Simulation summary

We ran optB88-vdW//rev-vdW-DF2 on CCCHCHCHCC* → CHCHCC* + CHCC* on Mo(110) (remark: not checked against measurements) and found that its reaction energy (each species adsorbed separately) is -0.07 eV. We ran r²SCAN+rVV10//rev-vdW-DF2 on the elementary step SiFCH3* + * → SiCH3* + F* on Mo3Si(110) with Si termination (remark: not checked against measurements) and found that its reaction energy (each species adsorbed separately) is -0.07 eV.